Computed values

| formula | symmetry | case | method | largest lasting moment of a d shell in the paramagnet [μB] | largest instantaneous moment of a d shell [μB] |
|---|---|---|---|---|---|
| Ta₂MoPd₉ | P4/mmm | +3.6% biaxial strain in the (001) plane | PBEsol+DMFT | 3.185 | 3.452 |